DFT results

| Formula | Case | Functional | Remark | ⁶⁷Zn quadrupolar coupling constant C_Q [MHz] |
|---|---|---|---|---|
| amorphous InGaZnO4 of low density (5.24 g/cm³) | Zn atom (bonded to 5 O; 3.54 Å from the defect) at an O vacancy holding two H (charge 0; as two H on metals; the missing O was bonded to 2 Ga and 2 Zn; nearest metals Ga at 1.8 Å, Zn at 2.1 Å, Ga at 2.7 Å, Zn at 2.7 Å and Zn at 3.6 Å) | LAK on r2SCAN geometries | such values missed their lab check; a learned potential made the glass; includes a lasting rearrangement of the glass | 20.5 |